Computed values

With r2SCAN ΔSCF on r2SCAN+rVV10 geometries, we obtain for a surface Ni atom (bonded to 4 Si, and to Cl of the adsorbate; 0.2 Å above the adsorbate-free surface's top heavy atom) beside intact adsorbed TiCl4 on bare NiSi(010), in the setting Pnma, whose b is the shortest axis (coverage 0.89 per nm²) (remark: its lab check passed, but had no case like this; the thin slab distorts; the surface is metastable, as it has a lower form; may be in another magnetic state; at best metastable, as a reacted form is lower) a Ni 2p3/2 CLS relative to the substrate component of -0.73 eV, an initial-state contribution to the Ni 2p3/2 core-level shift relative to the substrate peak of -0.70 eV and a final-state component of the Ni 2p3/2 CLS (referenced to the substrate line) of -0.03 eV.